Simulation summary

WFe3Si2 [P4/mmm], at 3 gigapascals / WC / density of states within about 0.2 eV of the Fermi level: 0.518 states/eV per atom
Ni2Cu2InSb [P-6m2] / rSCAN / theoretical band gap: 0.0 eV
SnPt2SSe5 [P3m1], biaxially strained by -3.6% in the (0001) plane / HSE06+D3 / theoretical band gap: 1.2 eV
Ti3Te [Pm-3n], -1% axial strain in the [001] direction / r2SCAN meta-GGA / density of states within about 0.2 eV of the Fermi level: 1.423 states/eV per atom / energy relative to the unstrained cell: 0.989 meV/atom / uniaxial stress, positive in tension: -1.805 GPa
Ag5NiSn2 [R3m], fixed Cu5NiSn2 cell / HSE06 hybrid DFT / density of states within about 0.2 eV of the Fermi level: 0.203 states/eV per atom
Ti3Ag3Ir2 [R-3m] / SevenNet-l3i5 (machine-learned potential) / volume: 16 Å³/atom
Cu2CoSnS4 [Fmm2], -3% axial strain in the [010] direction / MACE-MPA-0 (machine-learned potential) / energy relative to the unstrained cell: 3.668 meV/atom / uniaxial stress, positive in tension: -1.938 GPa
HfTiGe2O8 [C2/m] / DFT (PBEsol) / volume: 10 Å³/atom